First-principles data

The reaction [C2H3O2]* + Ru(acac)2(CO)2 → [C2H3O2]Ru(acac)2(CO)* + CO (Ru(acac)2(CO)2 = bis(acetylacetonato)dicarbonylruthenium) at a full inhibitor layer of acetic acid (bound by AcOH + OH* → C2H3O2* + H2O; 0.7 per nm²) on amorphous SiO$_2$ with a methylated surface, used as a model of SiOCH, having 2.8 Si-CH$_3$ and 1.4 OH per square nanometer (1.45 nm² periodic slab model) was studied in r2SCAN+rVV10 (remark: not checked against measurements; one patch of a glass that a learned potential made; the slab may have a lower form), where its TS energy relative to separated reactants equals 1.96 eV, its ΔE$_{rxn}$ (separated reactants → adsorbed products) equals 0.83 eV and its energy of the separated products relative to the separated reactants equals 1.04 eV. Within rev-vdW-DF2//r2SCAN+rVV10, bis(ethylcyclopentadienyl)ruthenium adsorbed on a full inhibitor layer of butanethiol (bound by BuSH → C4H9S* + ½ H2; 6.1 per nm²), less one molecule per cell, on bare W(110) surface (1.48 nm² periodic slab model) (remark: not checked against measurements; the reference layer relaxed to a lower form) is found to have a non-dissociative adsorption energy (negative if bound) of -0.53 eV. The reaction HfCp(NMe2)3 → Hf(C5H5)(NMe2)2* + NMe2* (HfCp(NMe2)3 = (cyclopentadienyl)tris(dimethylamido)hafnium) at a full inhibitor layer of butyltrihydroxysilane (bound by Si(nBu)(OH)3 → SiC4H11O3* + ½ H2; 5.1 per nm²) on bare Ru(0001) surface (1.57 nm² periodic slab model) was studied in rev-vdW-DF2//r2SCAN+rVV10 (remark: not checked against measurements; a surface atom is drawn up, over an unknown barrier; from a constrained structure, not a true saddle), where its TS energy relative to separated reactants equals 5.31 eV, its ΔE‡ (from the adsorbed state) equals 5.96 eV and its ΔE$_{TS}$, inhibited minus uninhibited surface, each at its best site equals 7.09 eV. The reaction RuH(PhEt)* + H2 → RuH2(PhEt·H)* on Si(100)-(2×1), with one H on each dimer atom, carrying the product of Ru(PhEt)(Et-chd) → Ru(PhEt)* + Et-chd (1.18 nm² cell) was studied in r2SCAN+rVV10 (remark: the path runs on past a lower product; the precursor's own reaction is doubtful), where its bond distance of the new H-C bond in the final state equals 1.16 Å and its bond distance of the new Ru-H bond in the final state equals 1.68 Å. The reaction F* + HfCp(NMe2)3 → NMe2* + Hf(C5H5)F(NMe2)2 (HfCp(NMe2)3 = (cyclopentadienyl)tris(dimethylamido)hafnium) on amorphous HfO$_2$ surface with 6.7 F atoms per nm² (1.19 nm² periodic slab model) was studied in rev-vdW-DF2//r2SCAN+rVV10 (remark: not checked against measurements; one patch of a glass that a learned potential made; the slab has a lower form), where its ΔE$_{rxn}$ (separated reactants → adsorbed products) equals -1.30 eV, its energy of the separated products relative to the separated reactants equals -0.19 eV and its desorption energy of the gaseous by-product equals 1.11 eV. Tricarbonyl(trimethylenemethane)ruthenium adsorbed on bare W-terminated WC(0001) (0.88 nm² periodic slab model) was studied in r2SCAN+rVV10 (remark: the adsorbed molecule has a nearly broken bond), where its nearest-neighbor distance from the molecule's C to surface W equals 2.10 Å, its nearest-neighbor distance from the molecule's O to surface W equals 2.22 Å, its maximum Ru-C bond elongation upon adsorption equals 69 % and its adsorbate net charge from Bader analysis equals -3.02 e. H2O adsorbed on a full inhibitor layer of 3-hexyne (bound by hexyne → C6H9* + H*; 2.6 per nm²) on bare TiSi$_2$(001) in the C54 phase (1.57 nm² periodic slab model) was studied in r2SCAN+rVV10 (remark: the slab has a lower form), where its supercell dipole moment change due to adsorption, positive when the positive end points to the vacuum equals 0.10 e Å, its adsorption-induced work function change equals -0.12 eV, its zero-point vibrational energy correction to E$_{ads}$ equals 0.09 eV and its molar entropy of adsorption (harmonic) at 250 °C and 1 bar equals -139 J/(mol K). Within r2SCAN+rVV10, the reaction MoCl5 → MoCl4* + Cl* at a full inhibitor layer of 3-hexyne (bound by hexyne + H* → C6H11*; 2.8 per nm²), less one molecule per cell, on wurtzite-type CoO(0001) surface with a bridging OH coverage of 5.7 nm⁻² (model of the native oxide of Co) (1.40 nm² periodic slab model) (remark: not checked against measurements; a surface atom is drawn up, over an unknown barrier) is found to have a ΔE$_{rxn}$ (separated reactants → adsorbed products) of -3.23 eV. The reaction [C4H3S]* + Ru(tmm)(CO)3 → [C4H3S]Ru(tmm)(CO)2* + CO (Ru(tmm)(CO)3 = tricarbonyl(trimethylenemethane)ruthenium) at a full inhibitor layer of thiophene (bound by thiophene → C4H3S* + ½ H2; 4.7 per nm²) on bare Cu(111) surface (1.48 nm² periodic slab model) was studied in optB88-vdW//r2SCAN+rVV10 (remark: not checked against measurements; other bonds change too), where its energy of the separated products relative to the separated reactants equals 1.52 eV. Within transition-state theory on rev-vdW-DF2//r2SCAN+rVV10, the reaction Si3H8 → SiH(SiH3)2* + H* on clean Si$_{0.5}$Ge$_{0.5}$(100)-p(2×2) with buckled dimers (at a gas pressure of 10 Pa, in a 1.22 nm² simulation cell) (remark: this method missed its lab check on sticking probabilities; a lower path may exist; one random arrangement of the alloy) is found to have a lg(r$_{net}$ / s⁻¹) per site, competing pathways excluded, T = 150 °C of 2.9, a lg(r$_{net}$ / s⁻¹) per site, competing pathways excluded, T = 250 °C of 2.1, a lg(r$_{net}$ / s⁻¹) per site, competing pathways excluded, T = 350 °C of 1.5 and a lg(r$_{net}$ / s⁻¹) per site, competing pathways excluded, T = 450 °C of 0.3. The reaction C5H13O3Si* + H2O → C5H14O3Si + OH* at a full inhibitor layer of trimethoxy(propyl)silane (bound by Si(nPr)(OMe)3 + H* → SiC5H13O2* + CH4O; 1.8 per nm²) on TiN(111), with a full layer of O in the places of the next N, and H on one O in three (1.62 nm² cell, gas at 10 Pa) was studied in transition-state theory on r2SCAN+rVV10 (remark: this method missed its lab check on layers' densities and losses; a higher saddle may lie on the way), where its Arrhenius parameter E$_a$ for the rate constant from the adsorbed state at 250 °C equals 2.40 eV, its log10 of the frequency factor for reaction of the adsorbed molecule in s⁻¹ at 250 °C equals 12.3, its decadic logarithm of the rate coefficient in s⁻¹ for reaction out of the adsorbed state at 250 °C equals -10.9, its log10 of the rate constant of the reverse reaction in s⁻¹ at 250 °C equals -8.9 and its decadic logarithm of the reaction probability per incident molecule at 250 °C equals -20.7. Within r2SCAN+rVV10, the reaction HfCp(NMe2)3 → Hf(C5H5)(NMe2)2* + NMe2* (with further changes of bonds; HfCp(NMe2)3 = (cyclopentadienyl)tris(dimethylamido)hafnium) on amorphous InGaZnO$_4$ with 6.9 OH per 100 Å² of surface (1.16 nm² periodic slab model) (remark: one patch of a glass that a learned potential made; other bonds change too; the slab has a lower form) is found to have a bond distance of the new Hf-O bond in the final state of 2.09 Å and a bond distance of the new N-Ga bond in the final state of 2.13 Å.